First-principles data

hybrid DFT (HSE06) run on 4H-silicon carbide, P_Si–Cl_C pair, 4H polytype, charge -1, spin 1/2, on the hexagonal site of C and the quasi-cubic site of Si, about C1 symmetry, nucleus: Cl with 2 Si at 2.11 to 2.41 Å, part of the defect, 2.41 Å from the atom with the most spin finished: quadrupolar coupling constant C_Q of chlorine-35 = -24.5 MHz, EFG asymmetry (V_xx − V_yy)/V_zz = 0.62, Voronoi atomic spin population ρ = 0.021 electrons, integrated s spin density inside the atomic PAW sphere = 0.003 electrons, net p-electron spin within the atom's projector augmented-wave sphere = 0.011 electrons, d contribution to the site's PAW-sphere spin magnetisation = 0.002 electrons